Simulation summary

r2SCAN+rVV10 with HSE06 band edges predicts that rhombohedral RbLuSe2 (10-14) grown on rhombohedral MgPdF6 (11-20) has a valence offset (film less substrate) of 3.41 eV and a conduction offset (film less substrate) of 1.83 eV.
r2SCAN+rVV10 predicts that a bcc Cr (111)/hcp Er (0001) junction has a work of separation of 3.65 J/m², a shortest distance across of 2.58 Å and a contact potential of 0.33 eV.
r2SCAN+rVV10 gives a hexagonal VP (10-10)/cubic VN (100) junction a work of separation of 1.74 J/m², a shortest distance across of 1.69 Å and a contact potential of 1.08 eV.
r2SCAN+rVV10 gives F-43m InP(110) on R-3 BaSnF6(01-12) a work of separation of 0.70 J/m², a shortest distance across of 2.09 Å and an interface dipole of -0.53 eV.
r2SCAN+rVV10 with HSE06 band edges predicts that Pb(111) on SnO2(101) (rutile structure) has an electron barrier of -0.22 eV.
r2SCAN+rVV10 with HSE06 band edges predicts that Cc Cu2GeSe3(010) on Fd-3m La2Hf2O7(110) has a valence offset (film less substrate) of 2.40 eV and a conduction offset (film less substrate) of -3.02 eV.
dielectric-dependent PBE0 predicts that the a-Nb0.7B0.3O2.2–GaN interface (remark: a learned potential made the glass) has a calculated insulator gap of 5.451 eV.
r2SCAN+rVV10 with HSE06 band edges gives Cmcm CsCuO(100) on F-43m SiC(100) a valence offset (film less substrate) of -0.27 eV and a conduction offset (film less substrate) of -0.30 eV.